Simulation summary

[r²SCAN] LaY3B24 (#47): volume per atom = 10 Å³/atom
[r²SCAN] SrZnSn2 (#11): nearest-neighbour Zn–Sn distance = 2.63 Å, nearest-neighbour Sr–Sn distance = 3.38 Å
[r²SCAN] CdBeSe2 (#115): formation energy per atom = -0.8 eV atom⁻¹
[r²SCAN] LaRu (#62): formation energy per atom = -0.2 eV atom⁻¹
[r²SCAN] Cs2(PF6)F2 (#12): nearest-neighbour P–F distance = 1.60 Å, F–F nearest-neighbor distance = 1.97 Å, nearest-neighbour Cs–F distance = 2.92 Å
[r2SCAN+U] Cs3Sr2PuO6 (C2/m): total magnetic moment per atom = 0.2 μ_B/atom
[r²SCAN] Pd8In2As (P4/mmm): imaginary part of the dielectric constant due to interband transitions at 0.5 eV = 32, imaginary part of the dielectric constant due to interband transitions at 0.75 eV = 34, imaginary part of the dielectric constant due to interband transitions at 1 eV = 50, imaginary part of the dielectric constant due to interband transitions at 1.25 eV = 54, imaginary part of the dielectric constant due to interband transitions at 1.5 eV = 37, imaginary part of the dielectric constant due to interband transitions at 2 eV = 23
[r2SCAN+rVV10] BaCaBiBr (#166): nearest-neighbour Ca–Bi distance = 3.19 Å, nearest-neighbour Ba–Br distance = 3.26 Å
[HSE] Cs2LiNbS4 (#2): calculated min. direct gap = 3.49 eV, calculated SOC-corrected band gap = 3.40 eV
[r²SCAN] MgCu2Zn (#123): CIELAB lightness L* = 76, a* value = 17, CIELAB b* = -13, chroma (C*_ab) = 21
[r²SCAN] Er5Rh4Ge10 (P4/mbm): volume per atom = 19 Å³/atom
[r2SCAN shifted to the HSE06 gap] monoclinic wolframite ScNbO4: index of refraction for b-polarized light (589 nm) = 2.15, index of refraction at 589 nm for light polarized 20° from the c-axis = 2.24, n (λ = 589 nm, E at 21° to a) = 2.26
[r²SCAN] CaAl2Si6O16 (#1): G = 28.6 GPa, Young's modulus = 60.7 GPa, Poisson's ratio = 0.06, mass per unit volume = 2.45 g/cm³, modulus of hydrostatic compression = 18.5 GPa, universal elastic anisotropy index = 1.7
[HSE] In2U3Se6 (#12): calculated min. direct gap = 0.64 eV
[r²SCAN] La3In2Ga (#164): CIELAB lightness L* = 83, a* value = -4, CIELAB b* = 3, chroma (C*_ab) = 5
[r²SCAN] Zr3Ru (#123): unscreened free-electron (Drude) plasma energy = 4.75 eV, minimum Drude plasma frequency over polarization directions = 3.93 eV, lowest-energy plasmon = 10.20 eV, solar absorptivity of the opaque material = 40 %, luminous transmittance of a 10 nm thick film = 19 %, hyperbolic bandwidth = 0.00 eV
[r²SCAN] TiVZn (#11): G = 64.7 GPa, Young's modulus = 163 GPa, Poisson's ratio = 0.26, mass per unit volume = 6.07 g/cm³, modulus of hydrostatic compression = 112 GPa, universal elastic anisotropy index = 0.61
[r²SCAN] LaSc(BO3)2 (R-3): electron effective mass = 8.20 m0
[r²SCAN] SrMg2Zn2 (#139): volume per atom = 24 Å³/atom
[r²SCAN] Mg2Ag5Zn2 (#187): hyperbolic bandwidth = 0.00 eV, interband ε_2 averaged over 800–2500 nm = 19
[r2SCAN+rVV10] La3AlVSe7 (#173): bulk modulus B = 53 GPa
[HSE] TlAg2VCl6 (#1): calculated energy gap = 2.2 eV
[HSE] Bi2ScO4Cl (#123): calculated min. direct gap = 2.90 eV, calculated SOC-corrected band gap = 2.44 eV, calculated lowest direct bandgap including spin-orbit interaction = 2.68 eV
[r²SCAN] HfTiCSe (#160): hafnium 5d occupation number per atom = 3.0, titanium 3d occupation number per atom = 2.9, centroid of the occupied Ti 3d PDOS (E_F = 0) = -2.84 eV, carbon 2p occupation number per atom = 3.4, centroid of the occupied C 2p PDOS (E_F = 0) = -3.93 eV, selenium 4p occupation number per atom = 4.5
[r²SCAN] CaAu5Al (#119): CIELAB lightness L* = 84, a* value = -3, CIELAB b* = 8, chroma (C*_ab) = 8
[r²SCAN] Ni3ZnSi5 (#15): CIELAB lightness L* = 69, a* value = -3, CIELAB b* = -12, chroma (C*_ab) = 12
[r²SCAN] FePd3Cu2 (#123): unscreened free-electron (Drude) plasma energy = 4.95 eV, negative of the ratio of the real to the imaginary part of the permittivity at 633 nm = 0.50, solar absorptivity of the opaque material = 35 %, luminous transmittance of a 10 nm thick film = 21 %, hyperbolic bandwidth = 0.00 eV, interband ε_2 averaged over 800–2500 nm = 40
[r²SCAN] Ag4Zn15Al (P4/mmm): unscreened free-electron (Drude) plasma energy = 8.06 eV, minimum Drude plasma frequency over polarization directions = 7.04 eV, lowest-energy plasmon = 11.40 eV, negative of the ratio of the real to the imaginary part of the permittivity at 633 nm = 2.3, solar absorptivity of the opaque material = 13 %, luminous transmittance of a 10 nm thick film = 21 %
[r²SCAN] ZrNiSb (#187): volume per atom = 19 Å³/atom
[r²SCAN] KTl3Cr2O8 (#164): volume per atom = 18 Å³/atom
[r²SCAN] Ba2Au2SnP (#187): volume per atom = 29 Å³/atom
[r2SCAN+rVV10] Rb2LiSnAs2 (Ibam): D(E_F) with spin-orbit interaction = 0.21 per eV per atom